Calculated properties

Within DFT-r2SCAN, an O atom (bonded to 1 In and 2 Ga; 2.72 Å from the defect) at interstitial H (charge -1; as H on metal; nearest metals Ga at 1.5 Å, In at 2.5 Å, Ga at 2.6 Å, Ga at 3.1 Å and In at 3.4 Å) in indium gallium oxide (amorphous, 2 In per 1 Ga) (remark: such values missed their lab check; a learned potential made the glass; usually not the lowest form at this charge; includes a lasting rearrangement of the glass; the sign means little, as η is near 1) is found to have a ¹⁷O quadrupole coupling constant (C_Q) of -4.19 MHz and a quadrupolar asymmetry parameter η$_{Q}$ of 0.92.

Within HSE06 on r²SCAN geometries, an O atom (bonded to 2 Ga and 1 Zn; 3.62 Å from the defect) at an O vacancy holding two H (charge +2; as one H on metal and a hydroxyl; the missing O was bonded to 2 Ga and 1 Zn; nearest metals Zn at 1.7 Å, Ga at 1.8 Å, Ga at 3.0 Å, Ga at 3.1 Å and Ga at 3.6 Å) in gallium zinc oxide (amorphous, 1 Ga per 1 Zn) (remark: such values missed their lab check; a learned potential made the glass; includes a lasting rearrangement of the glass) is found to have a ¹⁷O quadrupole coupling constant (C_Q) of 6.37 MHz.

An O atom (bonded to 3 In; to 4 In without the defect; 2.84 Å from the defect) at an O vacancy with one H 3.8 Å away (charge -1; as H on metal; the missing O was bonded to 3 In; the metals nearest to the vacant site are In at 1.8 Å, In at 1.9 Å, In at 2.2 Å, In at 3.5 Å and In at 3.5 Å) in amorphous In$_{2}$O$_{3}$ was studied in HSE06 on r²SCAN geometries (remark: such values missed their lab check; a learned potential made the glass; it may ionize in a larger cell; metals trap two of the electrons, and in HSE06 such forms are almost never as stable as charge +1), where its ¹⁷O quadrupole coupling constant (C_Q) equals 5.23 MHz.

An O atom (bonded to 2 In and 2 Zn; to 3 In and 2 Zn without the defect; 3.39 Å from the defect) at an O vacancy with two H 4.1 and 4.2 Å away (charge 0; as two H on metals; the missing O was bonded to 4 In; the metals nearest to the vacant site are In at 2.3 Å, In at 2.6 Å, In at 2.6 Å, In at 2.8 Å and Zn at 3.0 Å) in indium zinc oxide (amorphous, 1 In per 2 Zn) was studied in LAK on r²SCAN geometries (remark: such values missed their lab check; a learned potential made the glass), where its ¹⁷O quadrupole coupling constant (C_Q) equals 1.33 MHz.

Within DFT-r2SCAN, an O atom (bonded to 3 In and 1 Zn at 2.11 to 2.18 Å) in amorphous In-Ga-Zn oxide (In:Ga:Zn = 4:1:1) (defect-free, quenched sample 7) (remark: such values missed their lab check; a learned potential made the glass) is found to have a ¹⁷O quadrupole coupling constant (C_Q) of -1.59 MHz and a quadrupolar asymmetry parameter η$_{Q}$ of 0.33.

Within DFT-r2SCAN, an O atom (bonded to 2 Ga and 2 Zn; 2.56 Å from the defect) at interstitial H (charge -1; as a hydroxyl; nearest metals Ga at 2.3 Å, Ga at 2.4 Å, Ga at 2.6 Å, Ga at 2.7 Å and Ga at 2.8 Å) in non-crystalline In–Ga–Zn oxide with [In]:[Ga]:[Zn] = 1:4:1 (remark: such values missed their lab check; a learned potential made the glass; metals trap two of the electrons, and in HSE06 such forms are almost never as stable as charge +1; includes a lasting rearrangement of the glass) is found to have a ¹⁷O quadrupole coupling constant (C_Q) of -5.06 MHz and a quadrupolar asymmetry parameter η$_{Q}$ of 0.48.

Within LAK on r²SCAN geometries, an O atom (bonded to 3 Ga; 2.80 Å from the defect) at interstitial H (charge -1; as a hydroxyl; nearest metals Ga at 2.4 Å, Ga at 2.4 Å, Ga at 2.5 Å, Ga at 3.0 Å and Ga at 3.2 Å) in amorphous Ga$_{2}$O$_{3}$ (remark: such values missed their lab check; a learned potential made the glass; metals trap two of the electrons) is found to have a ¹⁷O quadrupole coupling constant (C_Q) of 5.19 MHz.

An O atom (bonded to 1 In and 2 Ga; 3.63 Å from the defect) at an O vacancy holding one H (charge -1; as H on metal; the missing O was bonded to 1 In and 2 Ga; nearest metals Ga at 1.3 Å, Ga at 1.8 Å, In at 2.4 Å, Ga at 3.1 Å and Ga at 3.6 Å) in indium gallium oxide (amorphous, 1 In per 5 Ga) was studied in LAK on r²SCAN geometries (remark: such values missed their lab check; a learned potential made the glass; the structure isn't a minimum in HSE06; it may ionize in a larger cell; metals trap two of the electrons, and in HSE06 such forms are almost never as stable as charge +1), where its ¹⁷O quadrupole coupling constant (C_Q) equals 4.41 MHz.

An O atom (bonded to 1 In and 2 Ga at 1.82 to 2.18 Å) in indium gallium oxide (amorphous, 1 In per 2 Ga) (sample 4, generated by quenching, no defect introduced) was studied in HSE06 on r²SCAN geometries (remark: such values missed their lab check; a learned potential made the glass), where its ¹⁷O quadrupole coupling constant (C_Q) equals 5.56 MHz.

An O atom (bonded to 3 In and 1 Ga; 3.91 Å from the defect) at an O vacancy holding two H (charge 0; as two H on metals; the missing O was bonded to 2 In and 2 Ga; nearest metals Ga at 1.8 Å, In at 2.3 Å, Ga at 2.5 Å, In at 2.6 Å and Ga at 3.5 Å) in amorphous In-Ga oxide (In:Ga = 3:1) was studied in LAK on r²SCAN geometries (remark: such values missed their lab check; a learned potential made the glass), where its ¹⁷O quadrupole coupling constant (C_Q) equals 3.84 MHz.

Within DFT-r2SCAN, an O atom (bonded to 4 In at 2.03 to 2.28 Å) in indium zinc oxide (amorphous, 5 In per 1 Zn) (sample 5, generated by quenching, no defect introduced) (remark: such values missed their lab check; a learned potential made the glass) is found to have a ¹⁷O quadrupole coupling constant (C_Q) of -3.43 MHz and a quadrupolar asymmetry parameter η$_{Q}$ of 0.80.

Within LAK on r²SCAN geometries, an O atom (bonded to 3 In and 1 Zn; 3.67 Å from the defect) at interstitial H (charge +1; as a hydroxyl; nearest metals Zn at 2.4 Å, In at 2.8 Å, In at 2.8 Å, In at 2.9 Å and In at 3.2 Å) in indium zinc oxide (amorphous, 2 In per 1 Zn) (remark: such values missed their lab check; a learned potential made the glass) is found to have a ¹⁷O quadrupole coupling constant (C_Q) of 2.12 MHz.